Mg3Hg2Se5 (R3m) by HLE17 => calculated smallest valence-to-conduction band gap at the same k-point 1.177 eV
BaGa2As2 (R-3m) by PET-OMat-S (machine-learned potential) => incompressibility 47 GPa